{"compound": "GaAl₃N₄", "space_group": "P3m1", "system": "neutral N self-interstitial, +3% biaxial (0001) strain, 32-atom supercell, elemental reference states", "method": "DFT-PBEsol", "formation energy [eV]": 4.1}
{"compound": "galena (PbS)", "space_group": "Fm-3m", "system": "neutral S vacancy, 32-atom cell, Pb-rich", "method": "DFT (LDA)", "remark": "doubtful: it includes the strain energy of another functional's geometry", "formation energy [eV]": 1.3}